Computed values

At the r2SCAN level, Cs2KNa3H4F2 [C2] (remark: doubtful: the cell and its end members may not have kept one structure) shows an energy of mixing ΔE$_{mix}$ (reference states: CsNa$_{2}$H$_{2}$F and CsK$_{2}$H$_{2}$F, both in space group Immm) of 14.36 meV atom⁻¹.